First-principles data

Compound; System; Theory; Remark; Result
SiO2/Si(111); "Si atom (bonded to 3 Si at 2.37 to 2.38 Å; 0.0 Å from the defect's centre; 0.3 Å into the Si from the interface) at a Si dangling bond (backed by three Si, a centre of the Pb family) (charge -1; 0.3 Å into the Si from the interface) in a stack"; r2SCAN ΔSCF on HSE06 geometries; "atoms' shifts narrowly missed their lab check; one small model of the interface; the frozen core made Si's shifts 12% too large in test molecules"; Si 2p XPS chemical shift from the mean binding energy inside the defect-free silicon -1.42 eV
Si; Ta substitutional, charge +1, atom: Si with 3 Si at 2.42 Å and 1 Ta at 2.73 Å, 2.7 Å from the defect; HSE06 ΔSCF on r2SCAN geometries; "such values missed their lab check; one k-point can split like atoms by about 0.3 eV; the frozen core may make Si's shifts 10 to 20% too large"; Si 2p binding energy shift with respect to the pristine bulk 0.29 eV
SiO2/4H-SiC stack with (0001) and (000-1) interfaces; "Si atom (bonded to 3 O at 1.59 to 1.77 Å and 1 C at 1.87 Å; 2.5 Å from the defect's centre; 1.0 Å into the amorphous SiO2 from the interface at the C face (000-1) of 4H-SiC) at interstitial C (charge +2; 1.9 Å into the amorphous SiO2 from the interface at the C face (000-1) of 4H-SiC) in a stack"; HSE06 ΔSCF; "atoms' shifts narrowly missed their lab check; one small model of the interface; the frozen core made Si's shifts 12% too large in test molecules; includes this model's interface dipole"; Si 2p core-level shift relative to the mean binding energy inside defect-free 4H-SiC 4.21 eV